DFT results

## Sr3Fe3NbSi2O14 (P321)
r2SCAN+U results
F_vib(50 K): 71 meV/atom
F_vib(100 K): 69 meV/atom
F_vib(200 K): 59 meV/atom
F_vib(298 K): 41 meV/atom
F_vib(600 K): -48 meV/atom
F_vib(1000 K): -220 meV/atom

## stillwellite-type barium borophosphate
DFT (r2SCAN) results
F_vib(50 K): 98 meV/atom
F_vib(100 K): 96 meV/atom
F_vib(200 K): 88 meV/atom
F_vib(298 K): 74 meV/atom
F_vib(600 K): 1 meV/atom
F_vib(1000 K): -145 meV/atom

## CuAlTiS4 (Imma)
DFT (r2SCAN) results
F_vib(50 K): 43 meV/atom
F_vib(100 K): 41 meV/atom
F_vib(200 K): 28 meV/atom
F_vib(298 K): 5 meV/atom
F_vib(600 K): -105 meV/atom
F_vib(1000 K): -310 meV/atom

## Sr3TeSe2 (P-3m1)
r2SCAN+rVV10 results
F_vib(50 K): 20 meV/atom
F_vib(100 K): 14 meV/atom
F_vib(200 K): -12 meV/atom
F_vib(298 K): -50 meV/atom
F_vib(600 K): -211 meV/atom
F_vib(1000 K): -485 meV/atom

## BaZn3Sn4O12 (Im-3)
DFT (r2SCAN) results
F_vib(50 K): 61 meV/atom
F_vib(100 K): 59 meV/atom
F_vib(200 K): 50 meV/atom
F_vib(298 K): 32 meV/atom
F_vib(600 K): -60 meV/atom
F_vib(1000 K): -237 meV/atom

## BiI3 (P-31m)
r2SCAN+rVV10 results
F_vib(50 K): 10 meV/atom
F_vib(100 K): -1 meV/atom
F_vib(200 K): -41 meV/atom
F_vib(298 K): -92 meV/atom
F_vib(600 K): -295 meV/atom
F_vib(1000 K): -624 meV/atom

## MgFeSiO4 (Pnma)
r2SCAN+U results
F_vib(50 K): 82 meV/atom
F_vib(100 K): 81 meV/atom
F_vib(200 K): 75 meV/atom
F_vib(298 K): 62 meV/atom
F_vib(600 K): -10 meV/atom
F_vib(1000 K): -158 meV/atom

## BaMg3(CO3)4 (R32)
DFT (r2SCAN) results
F_vib(50 K): 105 meV/atom
F_vib(100 K): 104 meV/atom
F_vib(200 K): 96 meV/atom
F_vib(298 K): 83 meV/atom
F_vib(600 K): 11 meV/atom
F_vib(1000 K): -132 meV/atom

## CuInAl4S8 (R3m)
DFT (r2SCAN) results
F_vib(50 K): 47 meV/atom
F_vib(100 K): 45 meV/atom
F_vib(200 K): 33 meV/atom
F_vib(298 K): 12 meV/atom
F_vib(600 K): -92 meV/atom
F_vib(1000 K): -289 meV/atom

## CaMgSn (P-62m)
DFT (r2SCAN) results
F_vib(50 K): 28 meV/atom
F_vib(100 K): 24 meV/atom
F_vib(200 K): 3 meV/atom
F_vib(298 K): -28 meV/atom
F_vib(600 K): -168 meV/atom
F_vib(1000 K): -414 meV/atom

## Suzuki phase Li6MgBr8
DFT (r2SCAN) results
F_vib(50 K): 27 meV/atom
F_vib(100 K): 22 meV/atom
F_vib(200 K): -1 meV/atom
F_vib(298 K): -34 meV/atom
F_vib(600 K): -180 meV/atom
F_vib(1000 K): -434 meV/atom

## Ac2BiIrO8 (P-1)
DFT (r2SCAN) results
F_vib(50 K): 58 meV/atom
F_vib(100 K): 55 meV/atom
F_vib(200 K): 43 meV/atom
F_vib(298 K): 23 meV/atom
F_vib(600 K): -77 meV/atom
F_vib(1000 K): -265 meV/atom